Calculated properties

Q: What does r²SCAN+U shifted to the HSE06 gap give for MgMnP2O7 (P-1)?
A: The refractive index n for 589 nm light polarised at 26° to the c axis is 1.64, the 589 nm refractive index along an indicatrix axis inclined at 37° to b is 1.66 and the 589 nm refractive index along an indicatrix axis inclined at 27° to a is 1.67.

Task: estimate the r²SCAN shifted to the HSE06 gap result for BaTiF6 (barium hexafluorotitanate) (R-3).
Answer: refractive index at 589 nm (E ⊥ c) 1.54 and refractive index at 589 nm for light polarized along c 1.55

Q: What does r²SCAN+rVV10 shifted to the HSE06 gap give for Tl2Np3SnS8 (R3m)?
A: The refractive index at 589 nm (E ⊥ c) is 2.98 and the refractive index at 589 nm for light polarized along c is 2.82.

Q: What does r²SCAN+U shifted to the HSE06 gap give for Sr2Co3O8 (P-1)?
A: The refractive index n for 589 nm light polarised at 20° to the c axis is 2.41, the 589 nm refractive index along an indicatrix axis inclined at 12° to a is 2.72 and the 589 nm refractive index along an indicatrix axis inclined at 21° to b is 2.83.